Simulation summary

Compound & Symmetry & Method & Result \\
\hline
rhombohedral W5B4C3 & R3m, #160 & r2SCAN & bulk modulus 369 GPa \\
tetragonal germanium ditelluride & I41/acd, #142 & HSE06 & computed least direct gap 1.26 eV \\